Si vacancy near the interface of SiO2 on the polar faces of 4H-SiC (model 4), 3.8 Å into the 4H-SiC from interface 2, the C face, (000-1), of 4H-SiC against SiO2, at a site bonded to 4 C
functional: hybrid DFT (HSE06)
remark: one site in one model; one charge is only metastable; this method missed its lab check
vertical level above valence band of 4H-SiC (charge -3 to -4): 3.72 eV
relaxation energy after the vertical transition (charge -3 to -4): 0.45 eV
vertical level above valence band of 4H-SiC (charge -4 to -3): 2.89 eV
relaxation energy after the vertical transition (charge -4 to -3): 0.37 eV
mass-weighted displacement ΔQ between the charge states (-3/-4): 0.9 amu^½ Å